compound & space group & theory & magnetization M [μB/atom] \\
\hline
ThSnC3 & P-3m1 & r2SCAN & 0.0 \\
IrReAs$_2$Te$_2$ & P2$_1$ & r2SCAN+rVV10 & 0.0 \\
LiCuMoO$_4$ & I$\bar{4}$ & r2SCAN+D4 & 0.0 \\
RbRhSe$_2$ & R$\bar{3}$m & r2SCAN+rVV10 & 0.0 \\
Li$_2$IrN & P4/mmm & r2SCAN & 0.0 \\
LaCd & Pmma & PBEsol & 0.0 \\
Li$_3$Pd$_2$H & P$\bar{3}$m1 & r2SCAN & 0.0 \\
Ti$_{17}$O$_{24}$S$_{10}$ & C2 & r2SCAN & 0.0 \\